Simulation summary

According to rev-vdW-DF2, adsorbed F atom on the bare (110) surface of niobium (surface concentration 0.81E14 cm-2) has a shortest bond from adsorbate F to surface Nb of 2.24 Å.